crystal, space group, system, functional, work function Φ [eV], measured
LiSiB₆(010) surface, Cmce, -, r2SCAN, 4.60, -
C15 Fe₂Sc(111) surface, -, -, r2SCAN, 3.14, -
AlZnIr₄Fe₂(112) surface, P4/mmm, -, r2SCAN, 5.00, -
Pd₈CoCa₆Si₃(130) surface, C2/m, nonmagnetic calculation, PBEsol, 2.75, -
Fe3As, P63/mmc, (0001) surface, r2SCAN, 4.44, -
CrV₃Zr₄As₄(201̄) surface, P2₁/m, -, r2SCAN, 3.61, -
AlMn₃Hf₂(011̄5) surface, R3̄m, -, r2SCAN, 4.04, -
SnNi₉(131) surface, Cmmm, -, r2SCAN, 4.54, -
hafnium nitride(011̄8) surface, R3̄m, -, PBEsol, 2.93, HfN (Fm-3m): work function = 3.7 eV
Ti3BO, Cmcm, (132) surface, r2SCAN, 3.58, -
BiY₂Se(213̄0) surface, P6₃/mmc, -, r2SCAN, 3.26, -
Ga₂Ni₃As(001) surface, Pnma, nonmagnetic calculation, r2SCAN, 4.69, -